Simulation summary

Q: What does r²SCAN give for a Ga atom (bonded to 4 O; 3.73 Å from the defect) at an O vacancy holding two H (charge +2; as one H on metal and a hydroxyl; the missing O was bonded to 4 Zn; nearest metals Zn at 2.0 Å, Zn at 2.3 Å, Zn at 2.3 Å, Zn at 2.3 Å and Zn at 3.5 Å) in amorphous In-Ga-Zn oxide (In:Ga:Zn = 1:1:4) (remark: not checked against measurements; a learned potential made the glass; without the cell's charged background, about 0.2 eV higher per unit of positive charge; with the core hole its sign may differ)?
A: The initial-state Ga 1s binding-energy shift (relative to its element's mean in the defect-free film) is -0.29 eV and the initial-state Ga 1s binding-energy shift (relative to the same atom without the defect) is 0.03 eV.

Q: What does ωB97M-V//r²SCAN+rVV10 give for the reaction O-H* + AlMe2(OiPr) → O-AlMe(OiPr)* + CH4 (first ligand exchange) on a-HfO2 with 6.7 OH/nm² (surface cell area 1.19 nm²) (remark: r2SCAN+rVV10 missed its lab check on barriers; one patch of a glass that a learned potential made)?
A: The activation barrier (from the adsorbed state) is 0.92 eV, the transition-state energy (relative to the separated reactants) is -1.67 eV and the reverse barrier (from the adsorbed products) is 1.88 eV.

Q: What does optB88-vdW//rev-vdW-DF2 give for the reaction MoO2(acac)2* + O* → MoO2(acac)* + CH3C(O)2CHC(CH3)O* on Mo(321) (acac: acetylacetonate) (remark: the same calculation in rev-vdW-DF2 missed its lab check; the barrier may be far too high, as the path may not begin at the reactant's lowest pose; only an estimate, as no saddle converged)?
A: The activation barrier from the separately adsorbed reactants is 2.02 eV.

Q: What does harmonic transition-state theory on rev-vdW-DF2 give for PF* dissociation to F* and P* on the Rh(211) surface (remark: this method missed its lab check on barriers)?
A: The log10 of the forward rate constant in s⁻¹ (200 °C) is 3.5, the log10 of the forward rate constant in s⁻¹ (300 °C) is 5.1, the log10 of the forward rate constant in s⁻¹ (400 °C) is 6.3 and the log10 of the backward rate constant in s⁻¹ (300 °C, per site at unit coverages) is 4.7.

Q: What does HSE06 give for the H(i)–N(O) pair in corundum (Al2O3) (charge -1, spin 1/2, about C1 symmetry, nucleus: O with 4 Al at 1.86 to 1.97 Å and 1 H at 2.02 Å, 2.02 Å from the atom with the most spin) (remark: this charge is never the stable one)?
A: The net p spin on the atom (in its PAW sphere) is 0.042 electrons.

Task: estimate the r²SCAN with half a core hole result for an O atom (neighbours Zn at 1.91 Å (which has 4 O), Zn at 1.96 Å (5 O), Zn at 1.99 Å (5 O), Zn at 2.07 Å (4 O)) in InGaZnO4 (amorphous) (sample 6, generated by quenching, no defect introduced, smeared by 1 eV, energy axis anchored to the peak position measured for ZnO) (remark: such values missed their lab check; a learned potential made the glass).
Answer: onset of the O K-edge absorption (where the cross-section reaches 0.25 Mb) 531.91 eV, centroid of the O K-edge absorption (over 528 to 548 eV) 538.96 eV, peak energy of the O K-edge absorption (1st of 3 peaks) 535.2 eV, peak energy of the O K-edge absorption (2nd of 3 peaks) 539.9 eV and peak energy of the O K-edge absorption (3rd of 3 peaks) 542.0 eV

Q: What does optB88-vdW//PBE0-D3(BJ) give for the gas-phase reaction cyclo[CHCHCHCHCHCHCHCH] → cyclo[CCHCHCCHCHCHCH] + H2 (remark: not checked against measurements)?
A: The reaction enthalpy at 298 K is 247.7 kJ/mol.

Q: What does HSE06 ΔSCF on r²SCAN+rVV10 geometries give for a C atom (in C6H6N; bonded to N and 2 C) of the adsorbed product of the step NH2* + aniline → NHPh* + NH3 on GaN(10-10) with coadsorbed NH2 and H, one on each first-layer Ga and N atom, respectively (at a coverage of 1.01/nm²) (remark: its lab check passed, but had no case like this; the product may have lower forms)?
A: The core-level C 1s binding energy (from the vacuum level of the adsorbate-free surface, calibrated to one measured line) is 289.69 eV.

Task: estimate the r²SCAN result for a Zn atom (bonded to 5 O; 2.59 Å from the defect) at interstitial H (charge -1; as a hydroxyl; nearest metals Ga at 2.4 Å, Zn at 2.6 Å, Ga at 2.6 Å, Ga at 2.6 Å and In at 2.9 Å) in amorphous In-Ga-Zn-O (In:Ga:Zn = 2:1:1) (remark: not checked against measurements; a learned potential made the glass; the structure isn't a minimum in HSE06; metals trap two of the electrons, and in HSE06 such forms are almost never as stable as charge +1; includes a lasting rearrangement of the glass; without the cell's charged background, about 0.2 eV higher per unit of positive charge; with the core hole its sign may differ).
Answer: initial-state Zn 1s binding-energy shift (relative to its element's mean in the defect-free film) 0.57 eV and initial-state Zn 1s binding-energy shift (relative to the same atom without the defect) 0.29 eV

Q: What does scalar-relativistic Hartree-Fock give for an isolated pair of neutral In and Lu atoms (lowest electronic state found, head-on collision, by centre-of-mass energy) (remark: not checked against measurements)?
A: The distance of closest approach (at 1 eV) is 2.353 Å, the distance of closest approach (at 3 eV) is 2.169 Å, the distance of closest approach (at 10 eV) is 1.865 Å, the distance of closest approach (at 30 eV) is 1.552 Å, the distance of closest approach (at 100 eV) is 1.230 Å and the distance of closest approach (at 300 eV) is 0.968 Å.

Q: What does r²SCAN on r²SCAN+rVV10 geometries give for a surface Co atom (bonded to 9 Co, and to N of the adsorbate; 0.1 Å above the adsorbate-free surface's top heavy atom) beside intact adsorbed aniline on clean (0001) surface of cobalt (at a coverage of 1.19/nm²)?
A: The Bader charge of Co (ground state) is 0.14 e, the Bader charge of Co (with the core hole, counting its charge) is 0.02 e, the local spin moment of Co (ground state) is 1.83 μB and the local spin moment of Co (with the core hole) is 0.52 μB.

Task: estimate the r²SCAN-D4//ωB97X-D3(BJ) result for the gas-phase reaction CH3CH2OH + SiH(OSiH3)3 → H2 + Si(OSiH3)3(OCH2CH3) (second reactant: a molecular model of a hydride; surface modeled: silica) (remark: not checked against measurements).
Answer: activation enthalpy at 298 K (from separated reactants, singlet path) 92.7 kJ/mol

Task: estimate the optB88-vdW//rev-vdW-DF2 result for NH3 on Al-terminated θ-CuAl2(001) (remark: the same calculation in rev-vdW-DF2 missed its lab check on binding energies).
Answer: harmonic free energy of adsorption at 10 Pa (200 °C) 0.23 eV, harmonic free energy of adsorption at 10 Pa (300 °C) 0.45 eV and harmonic free energy of adsorption at 10 Pa (400 °C) 0.66 eV

Q: What does PBE0-D3(BJ) give for the gas-phase reaction InH2(OH) → InH + H2O (remark: not checked against measurements)?
A: The activation enthalpy at 298 K (one step) is 177.9 kJ/mol and the activation entropy at 298 K and 1 bar (one step) is 7 J/(mol K).

Task: estimate the r²SCAN-D4//ωB97X-D3(BJ) result for dissociative electron ionisation of an isolated C2F5CH=CH2 molecule into CF3CFCHCH2⁺, atomic fluorine and 2 outgoing electrons (parent molecule: 3,3,4,4,4-pentafluoro-1-butene).
Answer: thermochemical threshold energy at 0 K 12.76 eV

Task: estimate the r²SCAN + spin-orbit coupling + Boltzmann transport with a constant mean free path result for orthorhombic Ti3Rh5 (Pbam) (crystal structure from r2SCAN, cell edges c, a, b in order of increasing length) (remark: not checked against measurements).
Answer: transverse orbital magnetoresistance Δρ/ρ (averaged over three axes, with field times mean free path at 100 T nm) 2.4 %, transverse orbital magnetoresistance Δρ/ρ (averaged over three axes, with field times mean free path at 1000 T nm) 50 %, longitudinal orbital magnetoresistance Δρ/ρ (averaged over three axes, with field times mean free path at 100 T nm) 0.73 % and longitudinal orbital magnetoresistance Δρ/ρ (averaged over three axes, with field times mean free path at 1000 T nm) 13 %